First-principles data

Task: estimate the LDA (VWN) result for Mg4N2HF [Imma].
Answer: average electron effective mass 0.73 m_e